| formula | system | theory | remark | result |
|---|---|---|---|---|
| (101)-oriented α-cristobalite SiO2 with a single-silanol surface concentration of 4.9 × 10¹⁴ cm⁻² | N atom (in C7H13HfN2; bonded to 2 C and Hf; accepting an H bond from O) of the adsorbed product of the step O-Hf(C5H5)(NMe2)2* + NH3 → O-Hf(C5H5)(NH2)(NMe2)* + HNMe2 (earlier: HfCp(NMe2)3 binds at O-H and loses NMe2 as HNMe2), adsorbate coverage of 0.61 per nm² | r2SCAN ΔSCF on r2SCAN+rVV10 geometries | not checked against measurements; the product may have lower forms | core-level shift of N 1s, referenced to N bonded to 2 C and Hf in isolated HfCp(NMe2)3, mean of 3 such atoms 0.67 eV; initial-state component of the N 1s core-level shift (CLS) with respect to N bonded to 2 C and Hf in the free HfCp(NMe2)3 molecule, averaged over the 3 such atoms 1.20 eV; final-state contribution to the N 1s core-level shift vs. N bonded to 2 C and Hf in gas-phase HfCp(NMe2)3, averaged over 3 such atoms -0.53 eV |
| monoclinic HfO2(-111) hydroxylated to 2.3 bridged and 2.3 terminal OH groups/nm² | N atom (in C12H29N3Ta; bonded to 2 C and Ta, and to Hf of the surface) of the adsorbed product of the step O-H* + Ta(NtBu)(NEt2)3 → O-Ta(NtBu)(NEt2)2* + HNEt2, adsorbate coverage of 0.76 per nm² | HSE06 ΔSCF on r2SCAN+rVV10 geometries | not checked against measurements; the product may have lower forms | core-level nitrogen 1s binding-energy shift relative to N bonded to 2 C and Ta in gaseous Ta(NtBu)(NEt2)3 0.21 eV |